Simulation summary

Experiment gives MnPt3 (Pm-3m) an ordered moment of 3.6 μB (Cu3Au type, for Mn, 77 K, neutron diffraction and magnetization). When L12 MnPt3 is calculated with DFT-PBE, the density of states within about 0.4 eV of the Fermi energy is 0.814 states/eV per atom, the spin polarization around the Fermi energy is 28.47 % and the maximum site-projected spin moment is 3.789 μ_B. When v_{Pd} (q = 0) in As2BaPd2 (P2/m) (30-atom cell) is calculated with DFT-PBE, the density of states within about 0.4 eV of the Fermi energy is 0.420 states/eV per atom.